neighborite (sodium magnesium fluoride), (001) face, film thickness 8.0 Å by HSE06@PBE → calculated E_gap 8.04 eV
SrCaTi2O6 (I-42m) by GGA-PBEsol → calculated E_gap 2.20 eV